Computed values

According to scalar-relativistic r²SCAN, an isolated pair of neutral Ca and Pb atoms (lowest electronic state found, the interaction energy over the bare nuclei's repulsion) (remark: not checked against measurements) has a V(r)/[Z₁Z₂e²/(4πε₀r)] at a separation of 0.7 Å of 0.0223, a V(r)/[Z₁Z₂e²/(4πε₀r)] at a separation of 0.8 Å of 0.0155 and a V(r)/[Z₁Z₂e²/(4πε₀r)] at a separation of 0.9 Å of 0.0111.

At the scalar-relativistic r²SCAN level, a neutral Ti atom interacting with a neutral Ge atom in vacuum (Φ = V/VC, with VC the bare-nucleus Coulomb repulsion, lowest electronic state found) (remark: not checked against measurements; r2SCAN's free Ti atom has a configuration that isn't the lowest in CCSD(T)) shows a V(r)/[Z₁Z₂e²/(4πε₀r)] at a separation of 1.5 Å of 0.00148, a V(r)/[Z₁Z₂e²/(4πε₀r)] at a separation of 1.6 Å of 0.000895, a V(r)/[Z₁Z₂e²/(4πε₀r)] at a separation of 1.8 Å of 0.000158, a V(r)/[Z₁Z₂e²/(4πε₀r)] at a separation of 2 Å of -0.000192 and a V(r)/[Z₁Z₂e²/(4πε₀r)] at a separation of 2.2 Å of -0.000406.

At the scalar-relativistic r²SCAN level, an isolated pair of neutral H and Mg atoms (lowest electronic state found, the interaction energy over the bare nuclei's repulsion) (remark: not checked against measurements) shows a V(r)/[Z₁Z₂e²/(4πε₀r)] at a separation of 0.05 Å of 0.735, a V(r)/[Z₁Z₂e²/(4πε₀r)] at a separation of 0.07 Å of 0.665, a V(r)/[Z₁Z₂e²/(4πε₀r)] at a separation of 0.1 Å of 0.577, a V(r)/[Z₁Z₂e²/(4πε₀r)] at a separation of 0.125 Å of 0.514, a V(r)/[Z₁Z₂e²/(4πε₀r)] at a separation of 0.15 Å of 0.457 and a V(r)/[Z₁Z₂e²/(4πε₀r)] at a separation of 0.2 Å of 0.362.

At the scalar-relativistic r²SCAN level, a neutral O atom interacting with a neutral Rb atom in vacuum (Φ = V/VC, with VC the bare-nucleus Coulomb repulsion, lowest electronic state found) (remark: not checked against measurements) shows a V(r)/[Z₁Z₂e²/(4πε₀r)] at a separation of 1.6 Å of 0.000121, a V(r)/[Z₁Z₂e²/(4πε₀r)] at a separation of 1.8 Å of -0.000766 and a V(r)/[Z₁Z₂e²/(4πε₀r)] at a separation of 2 Å of -0.00130.